Relaxed structures from a DFT study of BH3 adsorbed on Rh(111) precovered with 2.5 Me-amd per nm²

They can include metastable forms and reference structures, such as a clean host or a free molecule. Learned potentials proposed many of the starting structures, and made any amorphous part.

A slab (BC16H39N8Rh100), relaxed in rev-vdW-DF2 with the first 50 atoms held:
164
Lattice="13.4753 0 0 -6.7377 11.67 0 0 0 25" pbc="T T F"
Rh 0 1.556 6
Rh 2.695 1.556 6
Rh 5.39 1.556 6
Rh 8.085 1.556 6
Rh 10.78 1.556 6
Rh -1.347 3.89 6
Rh 1.348 3.89 6
Rh 4.043 3.89 6
Rh 6.738 3.89 6
Rh 9.433 3.89 6
Rh -2.695 6.224 6
Rh 0 6.224 6
Rh 2.695 6.224 6
Rh 5.39 6.224 6
Rh 8.085 6.224 6
Rh -4.043 8.558 6
Rh -1.347 8.558 6
Rh 1.348 8.558 6
Rh 4.043 8.558 6
Rh 6.738 8.558 6
Rh -5.39 10.892 6
Rh -2.695 10.892 6
Rh 0 10.892 6
Rh 2.695 10.892 6
Rh 5.39 10.892 6
Rh 1.348 0.778 8.2
Rh 4.043 0.778 8.2
Rh 6.738 0.778 8.2
Rh 9.433 0.778 8.2
Rh 12.128 0.778 8.2
Rh 0 3.112 8.2
Rh 2.695 3.112 8.2
Rh 5.39 3.112 8.2
Rh 8.085 3.112 8.2
Rh 10.78 3.112 8.2
Rh -1.347 5.446 8.2
Rh 1.348 5.446 8.2
Rh 4.043 5.446 8.2
Rh 6.738 5.446 8.2
Rh 9.433 5.446 8.2
Rh -2.695 7.78 8.2
Rh 0 7.78 8.2
Rh 2.695 7.78 8.2
Rh 5.39 7.78 8.2
Rh 8.085 7.78 8.2
Rh -4.043 10.114 8.2
Rh -1.347 10.114 8.2
Rh 1.348 10.114 8.2
Rh 4.043 10.114 8.2
Rh 6.738 10.114 8.2
Rh 5.393 4.669 10.339
Rh 0.003 9.34 10.342
Rh -4.038 11.668 10.343
Rh 4.037 11.667 10.34
Rh -0.003 0.014 10.371
Rh 5.393 0.007 10.392
Rh 8.079 0.006 10.389
Rh 1.337 2.329 10.375
Rh 4.055 2.329 10.37
Rh 6.74 2.332 10.375
Rh 9.419 2.329 10.37
Rh 12.126 2.333 10.372
Rh -2.683 4.66 10.37
Rh -0.012 4.665 10.367
Rh 2.691 4.679 10.374
Rh 8.09 4.682 10.369
Rh -4.037 7 10.375
Rh -1.343 7.009 10.357
Rh 1.36 6.997 10.386
Rh 4.043 7.004 10.37
Rh 6.753 6.994 10.366
Rh -5.378 9.33 10.371
Rh -2.699 9.326 10.397
Rh 2.702 9.328 10.388
Rh 5.386 9.324 10.373
Rh 10.764 1.546 12.501
Rh 2.697 1.558 12.505
Rh 1.373 3.897 12.503
Rh 4.054 3.896 12.497
Rh 6.737 3.915 12.503
Rh 9.431 3.89 12.496
Rh -2.684 6.202 12.502
Rh -0.003 6.199 12.502
Rh 5.406 6.212 12.496
Rh 6.724 8.573 12.498
Rh -5.398 10.901 12.502
Rh -2.725 10.91 12.512
Rh 2.721 10.904 12.506
Rh 5.383 10.896 12.504
Rh 0 1.567 12.65
Rh 8.084 1.56 12.643
Rh -1.34 3.879 12.641
Rh 2.71 6.22 12.646
Rh 8.083 6.231 12.641
Rh -1.385 8.528 12.601
Rh 1.363 8.544 12.59
Rh 4.049 8.554 12.643
Rh -0.007 10.908 12.596
Rh 5.399 1.57 12.657
Rh -4.07 8.559 12.655
B -0.009 9.317 14.022
H -1.078 8.652 14.391
H 1.071 8.703 14.405
H -0.036 10.542 14.433
N 7.94 1.592 14.683
N -0.104 1.727 14.693
N 5.607 1.665 14.696
N -1.261 3.752 14.685
N 2.849 6.347 14.682
N 8.137 6.364 14.683
N 4.062 8.34 14.678
N -4.213 8.408 14.695
H 10.02 1.792 14.796
H 3.556 2.039 14.815
H 6.868 4.701 14.778
H 1.455 4.797 14.821
H -2.568 5.381 14.789
H 4.834 10.276 14.831
H -3.484 10.362 14.809
H -6.07 11.459 14.812
C 6.776 1.556 15.339
C -0.622 2.777 15.34
C 3.56 7.282 15.321
C 8.749 7.355 15.34
C 9.18 1.486 15.444
C -1.869 4.838 15.448
C 7.53 5.279 15.447
C 4.768 9.361 15.444
C 0.497 0.653 15.476
C 4.38 1.733 15.482
C 2.197 5.302 15.463
C -3.672 9.509 15.484
H 5.806 9.056 15.687
H 9.379 0.448 15.775
H 2.909 4.529 15.809
H 8.286 4.573 15.844
H -1.122 5.574 15.805
H 4.106 0.753 15.919
H 1.478 0.937 15.902
H -2.705 9.253 15.958
H -0.164 0.316 16.297
H 9.185 2.153 16.326
H 4.447 2.481 16.294
H -2.449 4.464 16.311
H 1.658 5.715 16.336
H 6.908 5.652 16.282
H -4.378 9.848 16.264
H 4.238 9.623 16.378
C 6.788 1.384 16.845
C -0.475 2.864 16.846
C 3.814 7.132 16.808
C 8.863 7.287 16.849
H 3.791 6.078 17.107
H 4.797 7.538 17.076
H 7.603 0.718 17.151
H 5.849 0.954 17.207
H 0.456 2.39 17.178
H -0.463 3.905 17.184
H 8.887 6.249 17.199
H -3.699 7.783 17.197
H 8.008 7.786 17.338
H -1.309 2.353 17.359
H 6.937 2.351 17.356
H 3.057 7.669 17.402

A slab (BC16H39N8Rh100), relaxed in rev-vdW-DF2 with the first 50 atoms held:
164
Lattice="13.4753 0 0 -6.7377 11.67 0 0 0 25" pbc="T T F"
Rh 0 1.556 6
Rh 2.695 1.556 6
Rh 5.39 1.556 6
Rh 8.085 1.556 6
Rh 10.78 1.556 6
Rh -1.347 3.89 6
Rh 1.348 3.89 6
Rh 4.043 3.89 6
Rh 6.738 3.89 6
Rh 9.433 3.89 6
Rh -2.695 6.224 6
Rh 0 6.224 6
Rh 2.695 6.224 6
Rh 5.39 6.224 6
Rh 8.085 6.224 6
Rh -4.043 8.558 6
Rh -1.347 8.558 6
Rh 1.348 8.558 6
Rh 4.043 8.558 6
Rh 6.738 8.558 6
Rh -5.39 10.892 6
Rh -2.695 10.892 6
Rh 0 10.892 6
Rh 2.695 10.892 6
Rh 5.39 10.892 6
Rh 1.348 0.778 8.2
Rh 4.043 0.778 8.2
Rh 6.738 0.778 8.2
Rh 9.433 0.778 8.2
Rh 12.128 0.778 8.2
Rh 0 3.112 8.2
Rh 2.695 3.112 8.2
Rh 5.39 3.112 8.2
Rh 8.085 3.112 8.2
Rh 10.78 3.112 8.2
Rh -1.347 5.446 8.2
Rh 1.348 5.446 8.2
Rh 4.043 5.446 8.2
Rh 6.738 5.446 8.2
Rh 9.433 5.446 8.2
Rh -2.695 7.78 8.2
Rh 0 7.78 8.2
Rh 2.695 7.78 8.2
Rh 5.39 7.78 8.2
Rh 8.085 7.78 8.2
Rh -4.043 10.114 8.2
Rh -1.347 10.114 8.2
Rh 1.348 10.114 8.2
Rh 4.043 10.114 8.2
Rh 6.738 10.114 8.2
Rh 6.739 2.333 10.341
Rh 0.006 4.668 10.343
Rh 4.038 7.001 10.338
Rh -2.695 9.337 10.341
Rh 2.692 0.016 10.375
Rh -1.341 2.343 10.357
Rh 1.361 2.331 10.383
Rh 4.042 2.332 10.373
Rh 9.437 2.352 10.379
Rh -2.687 4.669 10.392
Rh 2.705 4.662 10.386
Rh 5.38 4.661 10.373
Rh 8.096 4.664 10.368
Rh -4.031 6.995 10.363
Rh -1.354 6.987 10.396
Rh 1.338 7.011 10.395
Rh 6.74 7.016 10.375
Rh -0.003 9.33 10.373
Rh 2.683 9.329 10.369
Rh 5.387 9.336 10.366
Rh 8.071 9.331 10.37
Rh -1.332 11.663 10.369
Rh 1.34 11.663 10.373
Rh 4.047 11.663 10.373
Rh 6.723 11.667 10.369
Rh -0.004 1.535 12.501
Rh 5.418 1.547 12.494
Rh 10.781 1.547 12.508
Rh 8.087 1.557 12.511
Rh 6.737 3.884 12.5
Rh 2.72 6.238 12.505
Rh 5.382 6.224 12.507
Rh 8.052 6.234 12.495
Rh 4.036 8.549 12.497
Rh -4.044 8.576 12.499
Rh -1.377 8.568 12.51
Rh -5.367 10.898 12.504
Rh -2.695 10.881 12.502
Rh 2.709 10.908 12.504
Rh 2.708 1.547 12.643
Rh -1.37 3.854 12.59
Rh 1.371 3.876 12.581
Rh -2.739 6.243 12.637
Rh 0 6.263 12.6
Rh 1.363 8.577 12.644
Rh 6.733 8.568 12.643
Rh 0.013 10.889 12.646
Rh 5.394 10.886 12.64
Rh 4.056 3.877 12.652
Rh 9.415 3.904 12.656
B 0.007 4.654 14.009
H -1.049 4.011 14.407
H 1.093 4.054 14.395
H -0.003 5.899 14.397
N 2.784 1.685 14.683
N 4.027 3.661 14.689
N 9.439 4.113 14.694
N -2.922 6.165 14.681
N 6.649 8.73 14.685
N 1.355 8.782 14.686
N 0.054 10.718 14.686
N 5.424 10.714 14.679
H 1.355 0.159 14.78
H 5.834 0.904 14.802
H 11.363 0.971 14.813
H 8.232 2.409 14.8
H 4.891 5.558 14.817
H 8.018 7.155 14.805
H 2.815 7.29 14.777
H -2.163 8.114 14.772
C 3.465 2.632 15.335
C 10.034 5.123 15.34
C 0.652 9.715 15.337
C 5.955 9.673 15.33
C 11.459 0.068 15.442
C 6.068 0.049 15.46
C 2.059 0.679 15.452
C 8.815 3.053 15.479
C 4.704 4.689 15.471
C -2.355 7.265 15.452
C 7.328 7.703 15.467
C 2.123 7.812 15.46
H 3.695 11.422 15.716
H 5.689 4.349 15.847
H -1.633 11.33 15.843
H -1.387 6.993 15.916
H 1.481 7.038 15.923
H 6.624 6.962 15.892
H -4.006 11.577 15.875
H 9.56 2.408 15.982
H 8.117 3.453 16.238
H -3.043 7.623 16.239
H 2.734 8.295 16.245
H 6.663 0.434 16.308
H 1.464 1.129 16.267
H 4.092 5.036 16.324
H 7.928 8.138 16.288
H 12.006 0.362 16.356
C 3.612 2.546 16.84
C 0.524 9.642 16.845
C 5.763 9.562 16.829
C 10.112 5.096 16.852
H 4.791 9.97 17.13
H 3.494 1.517 17.195
H 4.6 2.902 17.155
H 10.117 4.069 17.232
H -2.454 5.592 17.207
H 5.806 8.517 17.157
H 0.703 8.628 17.215
H -0.481 9.947 17.162
H 2.856 3.168 17.349
H 9.248 5.616 17.303
H 1.244 10.316 17.34
H 6.542 10.119 17.376

A slab (BC16H39N8Rh100), relaxed in rev-vdW-DF2 with the first 50 atoms held:
164
Lattice="13.4753 0 0 -6.7377 11.67 0 0 0 25" pbc="T T F"
Rh 0 1.556 6
Rh 2.695 1.556 6
Rh 5.39 1.556 6
Rh 8.085 1.556 6
Rh 10.78 1.556 6
Rh -1.347 3.89 6
Rh 1.348 3.89 6
Rh 4.043 3.89 6
Rh 6.738 3.89 6
Rh 9.433 3.89 6
Rh -2.695 6.224 6
Rh 0 6.224 6
Rh 2.695 6.224 6
Rh 5.39 6.224 6
Rh 8.085 6.224 6
Rh -4.043 8.558 6
Rh -1.347 8.558 6
Rh 1.348 8.558 6
Rh 4.043 8.558 6
Rh 6.738 8.558 6
Rh -5.39 10.892 6
Rh -2.695 10.892 6
Rh 0 10.892 6
Rh 2.695 10.892 6
Rh 5.39 10.892 6
Rh 1.348 0.778 8.2
Rh 4.043 0.778 8.2
Rh 6.738 0.778 8.2
Rh 9.433 0.778 8.2
Rh 12.128 0.778 8.2
Rh 0 3.112 8.2
Rh 2.695 3.112 8.2
Rh 5.39 3.112 8.2
Rh 8.085 3.112 8.2
Rh 10.78 3.112 8.2
Rh -1.347 5.446 8.2
Rh 1.348 5.446 8.2
Rh 4.043 5.446 8.2
Rh 6.738 5.446 8.2
Rh 9.433 5.446 8.2
Rh -2.695 7.78 8.2
Rh 0 7.78 8.2
Rh 2.695 7.78 8.2
Rh 5.39 7.78 8.2
Rh 8.085 7.78 8.2
Rh -4.043 10.114 8.2
Rh -1.347 10.114 8.2
Rh 1.348 10.114 8.2
Rh 4.043 10.114 8.2
Rh 6.738 10.114 8.2
Rh 10.775 0 10.336
Rh 2.687 4.665 10.347
Rh 5.396 4.672 10.346
Rh 0.004 9.337 10.344
Rh -4.038 11.663 10.339
Rh 0 0.014 10.364
Rh 5.395 0.002 10.387
Rh 8.078 0.009 10.386
Rh 1.336 2.325 10.377
Rh 4.059 2.324 10.363
Rh 6.74 2.334 10.376
Rh 9.419 2.331 10.368
Rh 12.126 2.334 10.372
Rh -2.683 4.661 10.368
Rh -0.011 4.664 10.371
Rh 8.087 4.684 10.369
Rh -1.34 7.006 10.363
Rh 1.369 6.994 10.4
Rh 4.044 7.007 10.366
Rh 6.731 6.981 10.415
Rh 9.434 6.996 10.375
Rh -5.382 9.321 10.373
Rh -2.699 9.321 10.395
Rh 2.696 9.332 10.381
Rh 5.397 9.333 10.36
Rh 2.695 1.549 12.502
Rh 10.764 1.551 12.499
Rh 1.37 3.902 12.509
Rh 4.041 3.853 12.459
Rh 6.74 3.916 12.499
Rh 9.431 3.895 12.492
Rh -2.681 6.203 12.504
Rh 0.016 6.194 12.513
Rh 6.728 8.592 12.512
Rh -5.394 10.903 12.501
Rh -2.722 10.904 12.506
Rh 2.712 10.92 12.495
Rh 5.393 10.912 12.494
Rh 0.003 1.574 12.648
Rh 8.079 1.568 12.646
Rh -1.339 3.883 12.641
Rh 2.727 6.223 12.621
Rh 5.364 6.24 12.605
Rh 8.078 6.233 12.645
Rh -1.379 8.527 12.602
Rh 1.375 8.532 12.606
Rh -4.064 8.559 12.647
Rh 4.059 8.613 12.601
Rh -0.002 10.906 12.596
Rh 5.399 1.556 12.661
B -0.005 9.318 14.023
N 4.004 6.181 14.413
H -1.072 8.653 14.394
H 1.078 8.678 14.399
H 4.329 4.093 14.517
H -0.017 10.53 14.452
N 4.082 8.489 14.634
N 5.598 1.595 14.707
N 7.933 1.64 14.691
N -0.129 1.718 14.692
N -1.239 3.768 14.683
N 8.203 6.345 14.684
N -4.21 8.42 14.688
H 3.518 1.735 14.838
H 9.996 1.98 14.782
H 7.053 4.6 14.784
H -2.511 5.423 14.803
H -3.544 10.393 14.784
H -6.185 11.417 14.824
H 4.52 10.513 14.861
C 3.969 4.921 15.166
C 3.905 7.313 15.191
C 6.773 1.553 15.349
C -0.605 2.79 15.335
C 8.783 7.357 15.338
C -1.79 4.885 15.443
C 4.057 9.699 15.442
C 0.442 0.629 15.477
C 4.374 1.51 15.496
C 9.176 1.674 15.454
H 2.951 4.659 15.503
C 7.647 5.242 15.457
C -3.699 9.541 15.467
H -1.012 5.615 15.741
H 3.017 10.004 15.669
H 4.214 0.498 15.913
H 9.44 0.683 15.869
H 1.446 0.873 15.873
H 8.436 4.603 15.9
H -2.72 9.318 15.934
H 4.659 4.94 16.029
H -4.41 9.864 16.25
H 13.264 0.338 16.32
H 4.36 2.239 16.329
H 9.138 2.407 16.281
H -2.334 4.546 16.343
H 6.978 5.594 16.265
H 4.622 9.58 16.383
C 3.565 7.187 16.656
C -0.413 2.9 16.835
H 2.834 6.383 16.811
C 8.889 7.298 16.848
C 6.787 1.41 16.857
H 3.132 8.116 17.04
H -0.327 3.949 17.142
H 5.933 0.819 17.206
H 7.7 0.914 17.201
H 0.496 2.378 17.154
H 9 6.264 17.196
H -3.726 7.87 17.209
H 4.455 6.947 17.262
H 7.985 7.714 17.325
H 6.734 2.396 17.351
H -1.262 2.459 17.384

A slab (BC16H39N8Rh100), relaxed in rev-vdW-DF2 with the first 50 atoms held:
164
Lattice="13.4753 0 0 -6.7377 11.67 0 0 0 25" pbc="T T F"
Rh 0 1.556 6
Rh 2.695 1.556 6
Rh 5.39 1.556 6
Rh 8.085 1.556 6
Rh 10.78 1.556 6
Rh -1.347 3.89 6
Rh 1.348 3.89 6
Rh 4.043 3.89 6
Rh 6.738 3.89 6
Rh 9.433 3.89 6
Rh -2.695 6.224 6
Rh 0 6.224 6
Rh 2.695 6.224 6
Rh 5.39 6.224 6
Rh 8.085 6.224 6
Rh -4.043 8.558 6
Rh -1.347 8.558 6
Rh 1.348 8.558 6
Rh 4.043 8.558 6
Rh 6.738 8.558 6
Rh -5.39 10.892 6
Rh -2.695 10.892 6
Rh 0 10.892 6
Rh 2.695 10.892 6
Rh 5.39 10.892 6
Rh 1.348 0.778 8.2
Rh 4.043 0.778 8.2
Rh 6.738 0.778 8.2
Rh 9.433 0.778 8.2
Rh 12.128 0.778 8.2
Rh 0 3.112 8.2
Rh 2.695 3.112 8.2
Rh 5.39 3.112 8.2
Rh 8.085 3.112 8.2
Rh 10.78 3.112 8.2
Rh -1.347 5.446 8.2
Rh 1.348 5.446 8.2
Rh 4.043 5.446 8.2
Rh 6.738 5.446 8.2
Rh 9.433 5.446 8.2
Rh -2.695 7.78 8.2
Rh 0 7.78 8.2
Rh 2.695 7.78 8.2
Rh 5.39 7.78 8.2
Rh 8.085 7.78 8.2
Rh -4.043 10.114 8.2
Rh -1.347 10.114 8.2
Rh 1.348 10.114 8.2
Rh 4.043 10.114 8.2
Rh 6.738 10.114 8.2
Rh -1.347 2.333 10.341
Rh 4.044 7.002 10.346
Rh 9.432 7.001 10.34
Rh 8.085 0.015 10.377
Rh 1.35 2.345 10.368
Rh 4.047 2.35 10.362
Rh 6.751 2.326 10.366
Rh 9.433 2.333 10.373
Rh 0.016 4.664 10.377
Rh 2.7 4.673 10.389
Rh 5.379 4.669 10.402
Rh 8.095 4.662 10.373
Rh 10.769 4.66 10.379
Rh -1.347 7.013 10.38
Rh 1.355 6.999 10.358
Rh 6.725 7.016 10.402
Rh -2.695 9.334 10.366
Rh -0.009 9.329 10.371
Rh 2.699 9.335 10.357
Rh 5.388 9.332 10.388
Rh 8.076 9.329 10.363
Rh -4.034 11.663 10.367
Rh -1.361 11.663 10.367
Rh 4.057 11.662 10.373
Rh 6.731 11.663 10.367
Rh 2.694 1.529 12.492
Rh 5.391 1.547 12.493
Rh 0.001 1.554 12.505
Rh 10.804 1.554 12.497
Rh -1.346 3.883 12.506
Rh 6.729 3.894 12.504
Rh -2.7 6.221 12.512
Rh -0.018 6.224 12.509
Rh 8.097 6.222 12.509
Rh -4.043 8.54 12.493
Rh 1.335 8.575 12.502
Rh -5.37 10.904 12.497
Rh 0.02 10.9 12.503
Rh 2.687 10.896 12.509
Rh 8.088 1.561 12.641
Rh 4.037 3.846 12.636
Rh 2.645 6.224 12.59
Rh 5.415 6.214 12.607
Rh -1.347 8.563 12.647
Rh 4.017 8.606 12.589
Rh 6.779 8.586 12.638
Rh -2.684 10.881 12.637
Rh 5.412 10.901 12.644
Rh 1.349 3.868 12.653
Rh 9.432 3.881 12.661
B 4.013 7.027 14.009
H 2.932 6.417 14.403
H 5.093 6.413 14.406
H 3.996 8.268 14.4
N 8.142 1.693 14.683
N 3.866 3.713 14.678
N 9.333 3.699 14.703
N 1.534 3.784 14.69
N -1.406 8.751 14.687
N 6.844 8.867 14.675
N -2.67 10.711 14.677
N 5.523 10.789 14.682
H 6.769 0.115 14.777
H 3.206 0.943 14.801
H 11.287 0.968 14.794
H 5.927 3.36 14.766
H -0.542 3.572 14.795
H 10.179 5.606 14.826
H 0.014 7.222 14.809
H 8.333 7.406 14.771
C 8.79 2.657 15.344
C 2.705 3.787 15.336
C -2.113 9.685 15.331
C 6.14 9.797 15.33
C 3.342 0.052 15.437
C 7.484 0.633 15.44
C 5.101 3.619 15.449
C 7.616 7.901 15.448
C 11.537 0.12 15.455
C 0.304 3.778 15.473
C 9.934 4.766 15.497
C -0.693 7.748 15.472
H -4.407 11.377 15.732
H 1.462 11.54 15.804
H 5.366 4.58 15.933
H -1.374 6.987 15.897
H 6.977 7.107 15.882
H 3.846 11.394 15.856
H 10.878 4.45 15.981
H 0.109 4.755 15.955
H 5.049 2.829 16.221
H 0.307 2.988 16.247
H 3.894 0.372 16.34
H 12.141 0.521 16.29
H 6.908 1.027 16.298
H 9.244 5.144 16.274
H -0.103 8.201 16.289
H 8.198 8.379 16.256
C 2.712 3.865 16.849
C -2.287 9.584 16.833
C 6.036 9.729 16.84
C 8.911 2.575 16.852
H -3.264 9.974 17.14
H 8.884 1.536 17.197
H 9.851 3.022 17.196
H 3.624 4.347 17.216
H 1.855 4.438 17.218
H -2.216 8.545 17.171
H 6.175 8.705 17.202
H 5.051 10.074 17.176
H 2.659 2.858 17.298
H 8.086 3.117 17.348
H 6.795 10.367 17.324
H -1.514 10.164 17.366
